crystal, space group, case, method, remark, result
SrCuO2, P4/mmm, on the lattice of CaCuO2, DFT-PBE, -, N(E) within ~0.2 eV of EF 0.179 states/eV per atom; mean magnitude of the group velocity on the Fermi surface 6.667 10⁵ m/s
I2P2SnZr, Pm, -, rev-vdW-DF2, doubtful, N(E) within ~0.2 eV of EF 0.385 states/eV per atom
GeSi, P63/mmc, at 2 gigapascals, LDA+SOC, -, N(E) within ~0.2 eV of EF 0.359 states/eV per atom; mean magnitude of the group velocity on the Fermi surface 11.19 10⁵ m/s
Na2Al2SiAs, P4mm, -, revPBE, doubtful, N(E) within ~0.2 eV of EF 0.284 states/eV per atom